Calculated properties

r²SCAN run on orthorhombic YAgTeSe [Cmm2, No. 35] finished: directionally averaged hole effective mass (harmonic mean) = 0.485 m_e, maximum zone-centre vibrational frequency of the computational cell = 183.4 cm⁻¹